We ran HSE06 hybrid DFT on near-interfacial V_O in an amorphous HfO₂/InGaZn₄O₇ bilayer, both layers amorphous (0.9 Å deep in a-InGaZn₄O₇, measured from interface 2) (remark: one site in one model; shallow levels aren't counted; a nearby site is lower; a lower state of another sort isn't counted; a lower structure may be missing) and found that its equilibrium charge state for EF = E_VBM of a-InGaZn₄O₇ is 2 e and its stable charge state at the CBM of amorphous InGaZn₄O₇ is 0.00 e.
When O vacancy with added H near the amorphous Al₂O₃/amorphous InGaZn₄O₇ interface (1.9 Å deep in a-Al₂O₃, measured from interface 1) is calculated with TASK (remark: one site in one model; shallow levels aren't counted; the passivant doesn't stay bonded at the defect), the equilibrium charge state for EF = E_VBM of a-InGaZn₄O₇ is 3 e and the stable charge state at the CBM of amorphous InGaZn₄O₇ is 1 e.